r²SCAN+rVV10 run on p(2×1)-O/Mo(110) (0.5 ML, threefold hollow), C atom (in C9H17HfN2; bonded to H, 2 C and Hf; one of 5 alike) of reacted HfCp(NMe2)3 (split into C9H17HfN2 (on Mo and O) and C2H6N (on Mo)), surface concentration Γ = 0.89 nm⁻² (remark: other products may be lower) finished: C-H bond distance = 1.08 Å, minimum C–C bond length = 1.41 Å, C-C bond length (max) = 1.42 Å, C-Hf bond distance = 2.57 Å, height relative to the topmost heavy atom of the surface before adsorption = 2.8 Å
ωB97X-D3(BJ) run on gaseous CH2CHO⁻, singlet, anion of: vinoxy radical finished: ZPVE = 1.147 eV, lowest harmonic wavenumber ν̃_min = 491 cm⁻¹, maximum harmonic wavenumber ν̃_max = 3204 cm⁻¹
r2SCAN meta-GGA run on amorphous InGaZnO4 with a low mass density of 5.53 g cm⁻³, O atom (bonded to 2 In and 1 Ga; 2.64 Å from the defect) at interstitial H (charge -1; as a hydroxyl; nearest metals Ga at 2.4 Å, In at 2.6 Å, In at 2.7 Å, Ga at 2.7 Å and Ga at 2.9 Å) (remark: such values missed their lab check; a learned potential made the glass; metals trap two of the electrons, and in HSE06 such forms are almost never as stable as charge +1) finished: ¹⁷O quadrupolar coupling constant C_Q = 3.82 MHz, quadrupole asymmetry parameter η = 0.38
transition-state theory on HSE06-D3(BJ)//r²SCAN+rVV10 run on AlN(0001) with 75% of the surface Al atoms bearing NH2 and 25% bearing NH3, reaction NH2* + aniline → NHPh* + NH3, 1.00 nm² surface unit cell, gas-phase pressure of 10 Pa (remark: r2SCAN+rVV10 missed its lab check on sticking probabilities; a higher saddle may lie on the way; other bonds change too; the polar slab has an unscreened field; the saddle may be that of another motion) finished: log10 of the site-normalized net reaction rate in s⁻¹ at 150 °C, with competing channels neglected = -16.6, log10 of the site-normalized net reaction rate in s⁻¹ at 250 °C, with competing channels neglected = -13.6, log10 of the site-normalized net reaction rate in s⁻¹ at 350 °C, with competing channels neglected = -11.5, log10 of the site-normalized net reaction rate in s⁻¹ at 450 °C, with competing channels neglected = -9.9
rev-vdW-DF2 run on MoF3 adspecies on the Si termination of tetragonal MoSi2(112) finished: change in zero-point vibrational energy (ZPVE) upon adsorption = 0.04 eV, adsorbate net charge from Bader charge analysis = -1.23 e, ΔΦ (after minus before adsorption) at one adsorbate per 1.24 nm² = 0.58 eV, harmonic ν_max of the adsorbate = 622 cm⁻¹
HSE06-D3(BJ)//r²SCAN+rVV10 with a ωB97M-V cluster correction run on (101)-oriented α-cristobalite SiO2 with 4.9 single surface silanol groups per square nanometer, etch step (*O)3SnF + HF(g) + H2O(g) → (*O)2SnF2···*OH + H2O(g) (HF adding across the Sn-O back bond, with H2O as the proton's relay; Sn in place of the reacting Si atom), simulation cell of 1.63 nm² (remark: r2SCAN+rVV10 missed its lab check on barriers; no saddle was found; the barrier from the intact adsorbed state is unknown) finished: overall activation energy (maximum energy rise from any state to any later state, desorption included) = 0.73 eV
rev-vdW-DF2 run on Co/Si-terminated CoSi(100) with one Co atom 0.9 Å below the surface replaced by Al, Al displaced from the lattice site after relaxation finished: height h of Al above the top atoms of the bare surface = 0.55 Å, off-centre displacement of the aluminum atom = 1.41 Å, nearest-neighbor Al–Si distance = 2.43 Å, nearest-neighbor Al–Co distance = 2.50 Å, Bader net atomic charge Q(Al) = 1.48 e, maximum relaxation distance of any host atom = 0.27 Å
PBE0-D3(BJ)//ωB97M-V run on gas-phase reaction Ru(acac)3 → Ru(acac)2(CH3) + CH3C(O)CHCO, acac: acetylacetonate (remark: the same calculation in ωB97M-V missed its lab check on main-group barriers; a bond opens before this saddle, over an unknown barrier) finished: enthalpy of activation at 298 K for a single step = 235.8 kJ mol⁻¹
RPBE ΔSCF on r²SCAN+rVV10 geometries run on bare NiSi (010) substrate (Pnma axes, b < a, c), O atom (bonded to 2 Si of the surface) of reacted N2O (split into N2 (on Ni) and O (on Si)), surface concentration Γ = 0.89 nm⁻² (remark: not checked against measurements; the thin slab distorts; the surface is metastable, as it has a lower form; other products may be lower) finished: BE(O 1s) + Φ(adsorbate-free surface) − BE(O 1s, O bonded to N in N2O gas) = -6.68 eV
HSE06 hybrid DFT run on polar orthorhombic (Pca21) ZrO2 with Y on 12.5% of the cation sites, Ce on 6.25% of the cation sites and compensating vacancies on 3.12% of the O sites, stress-free, one quasi-random Zr26Y4Ce2O62 cell, single domain, axis 1 the long one and 3 along the polarization as counted from fluorite (remark: not checked against measurements; the polar phase is strongly distorted) finished: piezoelectric tensor element e33 = -0.40 C m⁻², piezoelectric tensor element e31 = -0.26 C m⁻², piezoelectric tensor element e32 = -0.81 C m⁻², piezoelectric tensor element e15 = 0.06 C m⁻², piezoelectric tensor element e24 = 0.72 C m⁻²
transition-state theory on rev-vdW-DF2//r²SCAN+rVV10 run on clean (100) surface of TiN, thiophene adsorbed, A = 1.16 nm² per cell (remark: not checked against measurements) finished: Arrhenius E_des for intact molecular desorption at 250 °C = 0.86 eV, log10[k_des,mol (s⁻¹)] at 150 °C = 7.9, log10[k_des,mol (s⁻¹)] at 250 °C = 9.9, log10[k_des,mol (s⁻¹)] at 350 °C = 11.2, log10[k_des,mol (s⁻¹)] at 450 °C = 12.1
HSE06 + Boltzmann transport with a constant mean free path run on GaTa4Se8 [F-43m], r2SCAN structure (remark: the same calculation in r2SCAN missed its lab check) finished: apparent carrier conc. n_Hall at 295 K (from magnitude of avg. R_H) = 0.552 ×10²² cm⁻³, Hall mobility at 295 K divided by the mean free path in nm = 2.40 cm²/(V s)